DFT results

Within HSE06@PBE, Br$_4$Cd$_3$F$_2$ in I4/mmm, tetragonal (ε$_{biax}$ = +2.4% in the (001) plane, all other strains zero) is found to have a computed band gap of 2.81 eV.

Within DFT-PBE, C11b NbSi$_2$ (+1% isotropic strain within the (001) plane) is found to have a computed band gap of 0.00 eV. Measurements on unstrained NbSi2 (P6222) find a band gap of 0 eV (a metal, no gap).